DFT results

Task: estimate the HSE06 result for Li5 Ni3 O10 Sn2 [P1̄, No. 2].
Answer: theoretical electronic band gap 1.38 eV